DFT results

1. InGaZnO4 quenched into the amorphous state at 3 K ps⁻¹, Zn atom (bonded to 5 O and 1 H; to 5 O without the defect; 1.75 Å from the defect) at an O vacancy holding two H (charge 0; as two H on metals; the missing O was bonded to 1 In, 1 Ga and 1 Zn; nearest metals Zn at 2.1 Å, In at 2.1 Å, Zn at 2.7 Å, Ga at 3.0 Å and Ga at 3.1 Å): DFT-r2SCAN (remark: such values missed their lab check; a learned potential made the glass) C_Q(⁶⁷Zn) -16.5 MHz, quadrupolar asymmetry parameter ηQ 0.54